Calculated properties

PBEsol run on ordered W0.5Mo0.5Se1.5Te0.5, 2D form (remark: doubtful) finished: electron affinity = 3.97 eV
r2SCAN run on WSSe, sheet, +1% biaxial strain in its plane (remark: doubtful) finished: electron affinity = 4.36 eV
PBEsol run on AuBr, 2D form finished: electron affinity = 5.57 eV
PBE run on BiSbI6, 2D form finished: electron affinity = 3.83 eV
HSE06 run on ordered W0.5Mo0.5S2, 2D form, -0.75% uniaxial strain in its plane, at right angles to a shortest lattice vector finished: electron affinity = 4.03 eV
rev-vdW-DF2 run on In2BiSbSe3Te3, 2D form (remark: doubtful) finished: electron affinity = 4.95 eV
HSE06@PBE run on PbBi2Se4, 2D form, +1% uniaxial strain in its plane, at right angles to a shortest lattice vector finished: electron affinity = 4.95 eV
PBE run on ZrSe2, 2D form finished: electron affinity = 5.53 eV
LDA run on MoSe2, 2D form finished: electron affinity = 3.76 eV
HSE06@PBE run on Mo3S4Se2, 2D form (remark: doubtful) finished: electron affinity = 3.29 eV
HSE06 run on WS2, 2D form finished: electron affinity = 3.97 eV
PBEsol run on In8Te2Se5S, sheet finished: electron affinity = 4.30 eV